Computed values

| compound | case | functional | remark | seg. energy w.r.t. film centre (negative = favourable) [eV per N] |
|---|---|---|---|---|
| freestanding HfO2 membrane with (111) faces and 6 cation layers, derived from the polar oIII polymorph (Pca2_1) | polar axis c, with 1 × (OH⁻ added on the positive face and H⁺ added on the negative face), doped with 2 N for O and 1 O vacancy per 45 Å² cell, dopants in the outermost cation layer at the polarization's positive face | PBEsol on r²SCAN+rVV10 geometries | the same calculation in r2SCAN+rVV10 missed its lab check; includes a lasting rearrangement of the host; the doped film is only metastable with the dopants in the middle | -0.999 |